Simulation summary

4H-silicon carbide, pair made of a Mg atom occupying a Si lattice site and a C self-interstitial, 4H polytype, charge -2, on the Si site with 4 C at 1.88 to 1.89 Å and the C site with 4 Si at 1.88 to 1.90 Å, atom: C with 1 C at 1.34 Å, 2 Si at 1.77 to 1.85 Å and 1 Mg at 2.17 Å, part of the defect by PBEsol ΔSCF on r2SCAN geometries (remark: such values missed their lab check) => C 1s XPS chemical shift vs. the mean of all carbon sites in the defect-free crystal -1.24 eV
clean (110) surface of InP, C atom (bonded to O and 2 C) of intact adsorbed hexafluoroacetylacetone (enol), adsorbed at an areal density of 0.68/nm² by PBEsol ΔSCF on r2SCAN+rVV10 geometries (remark: not checked against measurements) => C 1s BE shift from the C site in an isolated Hhfac molecule coordinated to O and 2 C (adjacent non-hydrogen atoms at 1.23, 1.43 and 1.54 Å) -3.33 eV
monoclinic HfO₂(1̄11) hydroxylated to 2.3 bridged and 2.3 terminal OH groups/nm², C atom (in C6H17HfN3; bonded to 3 H and N; one of 5 alike) of the adsorbed product of the step O-Hf(NMe2)3* + O → O-Hf(NMe2)2(NMeCH2)* + OH (earlier: Hf(NMe2)4 binds at O-H and loses NMe2 as HNMe2), adsorbed at an areal density of 0.76/nm² by PBEsol ΔSCF on r2SCAN+rVV10 geometries (remark: not checked against measurements; the product may have lower forms) => C 1s binding-energy shift relative to gas-phase Hf(NMe2)4 (C bonded to 3 H and N), averaged over 8 atoms of this kind -0.29 eV
SiO2 on 4H-SiC(1-100), C atom (bonded to 1 C at 1.55 Å and 3 Si at 1.93 to 1.96 Å; bonded to the added C; 1.1 Å into the 4H-SiC from the interface) at interstitial C (charge 0; 0.9 Å into the 4H-SiC from the interface) in a stack by HSE06 ΔSCF (remark: atoms' shifts narrowly missed their lab check; one small model of the interface; includes a wider rearrangement of the stack; atoms move off their sites) => C 1s CLS vs. the mean BE inside defect-free 4H-SiC 1.01 eV
gaseous N,N'-dimethylacetamidine (HMe-amd), C atom (bonded to 3 H and N; the higher in binding energy of 2 such), free gas-phase molecule by CCSD(T) with a fixed core hole on r2SCAN+rVV10 geometries => C 1s core-level shift with respect to C bound to 4 H atoms in gaseous CH₄ 0.60 eV
adsorbate-free Ru(0001), C atom (in C2H6N; bonded to 3 H and N; one of 2 alike) of the adsorbed product of the step SiMe3(NMe2) → SiMe3* + NMe2*, adsorbed at an areal density of 0.99/nm² by PBEsol ΔSCF on r2SCAN+rVV10 geometries (remark: not checked against measurements; the product may have lower forms) => core-level C 1s binding-energy shift (relative to C bonded to 3 H and N in gaseous SiMe3(NMe2), after adding the adsorbate-free surface's work function) -0.76 eV
bare, distorted (100) surface of cubic TaN, C atom (bonded to 2 O and C, and to Ta of the surface) of intact adsorbed CF3COOH, adsorbed at an areal density of 0.65/nm² by RPBE ΔSCF on r2SCAN+rVV10 geometries (remark: not checked against measurements; the thin slab distorts; the surface is metastable, as it has a lower form; the slab is probably too thin, so it may be 0.4 eV off) => work-function-corrected C 1s BE shift (adsorbate-free surface Φ added) relative to C bonded to 2 O and C in gas-phase CF₃COOH -6.05 eV
α-cristobalite SiO₂ (101) with silanol number αOH = 4.9 nm⁻² (single silanols), C atom (in a molecule with no bond to the surface; bonded to 3 H and C) of intact adsorbed HNEtMe, adsorbed at an areal density of 0.61/nm² by r2SCAN ΔSCF on r2SCAN+rVV10 geometries (remark: not checked against measurements; at best metastable, as a reacted form is lower) => core-level C 1s binding-energy shift (relative to C bonded to 3 H and C in gaseous HNEtMe) -0.24 eV, initial-state part of the C 1s shift (relative to C bonded to 3 H and C in gaseous HNEtMe) 0.55 eV, final-state (screening) part of the C 1s shift (relative to C bonded to 3 H and C in gaseous HNEtMe) -0.79 eV
clean (010) face of orthorhombic NiSi (Pnma, shortest axis b), C atom (bonded to 3 H and N; C-N 1.45 Å; one of 8 alike) of intact adsorbed Ta(NMe2)5, adsorbed at an areal density of 0.44/nm² by PBEsol ΔSCF on r2SCAN+rVV10 geometries (remark: not checked against measurements; the thin slab distorts; the surface is metastable, as it has a lower form; at best metastable, as a reacted form is lower; the hole is probably overscreened in this small cell; a charge-transfer final state, so the main line may lie higher) => C 1s binding energy plus the adsorbate-free surface's work function, minus the 1s binding energy of C bonded to 3 H and N in gas-phase Ta(NMe2)5 0.87 eV
clean (111) surface of Cu₂O, C atom (bonded to 3 F and C; one of 2 alike) of intact adsorbed hexafluoroacetylacetone (enol), adsorbed at an areal density of 0.81/nm² by HSE06 ΔSCF on r2SCAN+rVV10 geometries (remark: not checked against measurements; another termination may be more stable; the surface is metastable, as it has a lower form; includes a rearrangement of the slab; at best metastable, as a reacted form is lower; less sure, as electrons probably drifted into a level that the hole pulls down) => core-level C 1s binding-energy shift relative to C bonded to 3 F and C in gaseous Hhfac, a mean over 2 such atoms -2.05 eV
AlN(0001) slab with three F adatoms per four first-layer Al atoms, C atom (bonded to N and Al of the surface) of reacted CF2 (split into C (on Al and N) and 2 × F (on Al)), adsorbed at an areal density of 1.00/nm² by PBEsol ΔSCF on r2SCAN+rVV10 geometries (remark: not checked against measurements; the slab has an unscreened polarization field; other products may be lower; less sure, as electrons probably drifted into a level that the hole pulls down) => C 1s core-level shift with respect to C bound to 2 F atoms in gaseous CF₂ -5.31 eV
adsorbate-free Co(0001), C atom (bonded to N and 2 C) of intact adsorbed benzotriazole, adsorbed at an areal density of 1.19/nm² by r2SCAN ΔSCF on r2SCAN+rVV10 geometries (remark: not checked against measurements) => core-level C 1s binding-energy shift (relative to C bonded to N and 2 C in gaseous benzotriazole, 1.36, 1.39 and 1.41 Å from its heavy neighbours, after adding the adsorbate-free surface's work function) -0.82 eV, initial-state part of the C 1s shift (relative to C bonded to N and 2 C in gaseous benzotriazole, 1.36, 1.39 and 1.41 Å from its heavy neighbours, after adding the adsorbate-free surface's work function) 2.09 eV, final-state (screening) part of the C 1s shift (relative to C bonded to N and 2 C in gaseous benzotriazole, 1.36, 1.39 and 1.41 Å from its heavy neighbours, after adding the adsorbate-free surface's work function) -2.91 eV